Computed values

1. hydroxylated (001) surface of monoclinic HfO₂ with 7.6 bridging OH groups per nm², Hf atom (bonded to 4 N, and to 2 O of the surface) of intact adsorbed Hf(NMe2)4, at a coverage of 0.95/nm²: PBEsol ΔSCF on r²SCAN+rVV10 geometries (remark: its lab check passed, but had no case like this; its calibration, in a metal, may not carry over; at best metastable, as a reacted form is lower; less sure for a transition metal in a compound) EB(Hf 4f7/2) (adsorbate-free surface E_vac = 0, calibrated to one experimental line) 20.50 eV